## reconstructed OH-terminated amorphous InGaZnO4 after addition of HCl at 3.4 per nm², recoil ejection of Cl from the surface, kick along the outward normal to the Cl atom, which has 1 Cl-Zn bond to the surface and is outermost, 1.16 nm² cell at 0 K, one trajectory after a recoil of 5.656 eV
r²SCAN molecular dynamics results
remark: the fragment may still share charge with the slab where its flight was stopped; a learned potential made the glass
peak magnitude of the restoring force acting on the Cl recoil: 1.81 eV/Å
upward displacement of the Cl atom at maximum force: 1.10 Å
outgoing angle θ_out measured from the normal as the Cl gets clear of the surface: 32 degrees
E_kin,∥(Cl) on clearing the surface: 0.41 eV
kinetic energy of the substrate when Cl clears the surface: 0.35 eV
largest displacement of any substrate atom when the chlorine atom breaks free of the surface: 0.44 Å